{"formula": "Y2Ni4ZnSn3", "sg": "P-4m2", "xc": "DFT-r2SCAN", "L* value": 73, "a*": 10, "color parameter b*": 8, "CIELAB chroma": 13}
{"formula": "ordered Cs0.5Li0.5I", "sg": "Cmc21", "xc": "r2SCAN+rVV10", "mean Bader atomic volume of cesium [Å^3]": 40.0, "mean Bader atomic volume of lithium [Å^3]": 4.1, "mean Bader atomic volume of iodine [Å^3]": 56.8}
{"formula": "CaBi(BF4)F6", "sg": "P21/c", "xc": "DFT-r2SCAN", "computed minimum direct band gap with spin-orbit coupling [eV]": 3.67}
{"formula": "MnAl2SeS3", "sg": "P1", "xc": "DFT-r2SCAN", "band-gap shift per unit pressure [meV/GPa]": -48.4, "computed band-gap deformation potential dE_g/d ln V [eV]": 2.10, "computed slope of the minimum direct gap vs. ln(V/V0) [eV]": 2.79, "logarithmic derivative of the magnetic moment with respect to volume": 0.04, "inverse volume compressibility [GPa]": 43.3}
{"formula": "SrSnTa2O7", "sg": "I-4m2", "xc": "DFT-HSE06", "computed Eg^dir [eV]": 3.06, "computed band gap with SOC [eV]": 1.33, "computed minimum direct band gap with spin-orbit coupling [eV]": 3.03}
{"formula": "ErCo3Ga2", "sg": "P6/mmm", "xc": "DFT-r2SCAN", "shortest Co–Co distance [angstrom]": 2.39, "distance between the nearest cobalt and gallium atoms [angstrom]": 2.44, "distance between the nearest erbium and cobalt atoms [angstrom]": 2.80}
{"formula": "CsNaPbF6", "sg": "P312", "xc": "DFT-r2SCAN", "formation energy from the elements [eV/atom]": -2.59}
{"formula": "Pd12SiBi3", "sg": "P4/mmm", "xc": "DFT-r2SCAN", "ħω_p (intraband, unscreened) [eV]": 3.56, "smallest principal Drude plasma energy ħω_p [eV]": 3.13, "lowest-energy plasmon [eV]": 13.63, "localised surface plasmon Q factor (−ε1/ε2) for 633 nm light": 0.15, "solar absorptance of an opaque sample [%]": 38, "visible light transmittance of a 10 nm film [%]": 14}
{"formula": "LaCuAl11", "sg": "C2/m", "xc": "DFT-r2SCAN", "imaginary part of the dielectric constant due to interband transitions at 3 eV": 13, "imaginary part of the dielectric constant due to interband transitions at 5 eV": 4.2}
{"formula": "SrLa2Fe6Si6", "sg": "I4/mmm", "xc": "DFT-r2SCAN", "computed band gap [eV]": 0.00}
{"formula": "Rb7EuFe6O2(PO4)8", "sg": "P-1", "xc": "r2SCAN+U", "occupation n_4p per Rb atom": 6.0, "VBM-referenced center of mass of the occupied Rb 4p partial DOS [eV]": -9.28, "occupation n_5d per Eu atom": 1.2, "VBM-referenced center of mass of the occupied Eu 5d partial DOS [eV]": -3.76, "occupation n_4f per Eu atom": 6.2, "VBM-referenced center of mass of the occupied Eu 4f partial DOS [eV]": -1.02}
{"formula": "Ca2(O2)F5", "sg": "Cmmm", "xc": "DFT-r2SCAN", "me* [m_e]": 5.50}